DFT results

r²SCAN run on tetragonal zirconium trialuminide in I4/mmm, No. 139, D023 structure, in shear on (010) along [100], other stresses relaxed finished: ε_⊥ (normal to the slip plane) at shear strain γ = 1.4% = 0.0 %, ε_⊥ (normal to the slip plane) at shear strain γ = 3.5% = 0.2 %, ε_⊥ (normal to the slip plane) at shear strain γ = 7% = 0.6 %, ε_⊥ (normal to the slip plane) at shear strain γ = 10.5% = 1.3 %, ε_⊥ (normal to the slip plane) at shear strain γ = 14% = 2.3 %, ε_⊥ (normal to the slip plane) at shear strain γ = 17.5% = 3.6 %
HSE run on C in Fd-3m, Cd on C's site, net spin 2 μB at charge 0 and 1 μB at charge -1 finished: ΔQ (0/-1) = 0.63 amu^½ Å, maximum atomic displacement between charge states 0 and -1 = 0.04 angstrom
RPBE//rev-vdW-DF2 run on an adlayer of NH2 on Al-terminated NiAl(100), 1.0 nm² cell (remark: not checked against measurements; the surface itself rearranges; at best metastable in rev-vdW-DF2) finished: average formation energy per adsorbed species at 13.1 per square nanometre, relative to NH3 and H2 in the gas phase = -0.34 eV
r2SCAN+rVV10 run on amorphous InGaZnO4 with 6.9 OH per nm², band of the twist of SiH2 bonded to two O (mixed with the torsion of OH bonded to Si; one mode per cell) at the reacting site after the step O-SiH2(NEt2)* + H2O → O-SiH2(OH)* + HNEt2 (earlier: SiH2(NEt2)2 binds at O-H and loses NEt2 as HNEt2), 1.2 nm² cell (remark: one small patch, and a learned potential made the glass; the product may have lower forms) finished: participation of the named motion in the band = 60 %
r2SCAN+rVV10 run on Ir(111) with 8.8 F per nm² on its terrace, etch step *IrF5 + *F → IrF6(g) (the Ir is an adatom, and takes F from the terrace), 1.02 nm² cell (remark: not checked against measurements; a lower path may exist; the open-shell product is less sure; the path was followed in a higher electronic state) finished: effective barrier including desorption, defined as the largest rise from any state to a later state = 3.09 eV
RPBE//rev-vdW-DF2 run on HCOOH* dissociation to CHOH* + O* on Cl/Rh(211) with 5.6 Cl atoms/nm², 1.07 nm² cell (remark: the barrier may be too high, as the path starts above the reactants' lowest state) finished: reverse activation barrier from the separately adsorbed products = 0.75 eV, energy of the activated complex relative to the reactant in the gas phase = 2.26 eV, ΔΔE_TS (covered − clean, each vs. gas phase) = 1.49 eV
HISS run on wurtzite zinc oxide, substitutional P impurity at the O site (P_O), net spin 1 μB at charge +2 and 0 μB at charge +1 (remark: one charge is never the lowest (negative U); this method missed its lab check) finished: (2+/1+) charge transition level above the VBM = 1.67 eV, (2+/1+) charge transition level below the CBM = 1.79 eV
r2SCAN+rVV10//rev-vdW-DF2 run on the reaction Ni(Cp)* → Ni(cyclo[CCHCHCHCH])* + H* on Al-terminated Ni2Al3(10-11) (remark: the same calculation in rev-vdW-DF2 missed its lab check) finished: forward barrier E_a,fwd, referenced to the adsorbed reactant = 1.71 eV
r²SCAN run on amorphous multicomponent oxide with In, Ga and Zn cations in a mole ratio of 2:3:1, O atom (bonded to 3 In and 1 Zn; 2.73 Å from the defect) at an O vacancy with one H 6.0 Å away (charge -1; as H on metal; the missing O was bonded to 1 In and 2 Ga; the metals nearest to the vacant site are In at 2.0 Å, Zn at 2.3 Å, Ga at 2.5 Å, Ga at 3.0 Å and In at 3.1 Å) (remark: such values missed their lab check; a learned potential made the glass; it may ionize in a larger cell; metals trap two of the electrons, and in HSE06 such forms are almost never as stable as charge +1) finished: ¹⁷O C_Q = -2.01 MHz, electric field gradient asymmetry parameter = 0.36
optB88-vdW on rev-vdW-DF2 geometries run on clean RuO2(110), ordered monolayer of the phosphonic acid C8H19O3P (R-PO(OH)2 → RPO3H* + H*, R = octyl, H* on a surface anion) (remark: not checked against measurements; r2SCAN+rVV10's magnetism here may be an artefact; a small difference, which magnifies errors; at one density or more, not every molecule is bonded to the surface; at one density or more, protons moved, so the layer isn't quite the equation's product; at one density or more, without spin, though the layer may be magnetic) finished: reaction energy ΔE_r per molecule inserted into the monolayer (from 3.40 to 5.10 molecules/nm², negative if downhill) = -2.3 eV
r2SCAN ΔSCF on HSE06 geometries run on amorphous SiO2 on amorphous InGaZnO4, Ga atom (bonded to 4 O at 1.81 to 1.97 Å; 2.7 Å from the defect's centre; 3.0 Å into the amorphous InGaZnO4 from the interface) at an O vacancy with added Cl (charge +1; 2.5 Å into the amorphous InGaZnO4 from the interface) in a stack (remark: atoms' shifts narrowly missed their lab check; one small model of the interface; includes a wider rearrangement of the stack) finished: Ga 2p XPS peak shift toward higher binding energy from the average position inside the amorphous InGaZnO4 before the defect is introduced = 0.30 eV
optB88-vdW//rev-vdW-DF2 run on HCO adsorbed on Ru(10-15) precovered with 2.4 Me-amd per nm², 1.69 nm² cell, Me-amd: N,N'-dimethylacetamidinate (remark: the same calculation in rev-vdW-DF2 missed its lab check on clean surfaces; an adsorbed state may be short-lived; the clean surface's cell may differ in width) finished: adsorption energy relative to that on the clean surface (positive = destabilized) = 0.22 eV